Zn4CuCa2Si3 (space group C222) by vdW-DF-cx → density of states within about 0.4 eV of the Fermi level 0.276 states/eV per atom
Al5Co6Fe (space group C2/m), Al-site Ga (Ga_{Al}) (site 3 of 3), 1 in 15 by PBEsol → density of states within about 0.4 eV of the Fermi level 0.509 states/eV per atom, spin polarisation near the Fermi level 14.23 %, net spin moment of the cell 15.78 μB, largest spin moment on one atom 2.752 μB
Ag7Au4Sb (space group C2/m) by r2SCAN+D3(BJ) → density of states within about 0.4 eV of the Fermi level 0.242 states/eV per atom
InZr3B (space group Pm-3m), neutral vacancy on the Zr sublattice (V_{Zr}), 35-atom cell by PBEsol → density of states within about 0.4 eV of the Fermi level 0.610 states/eV per atom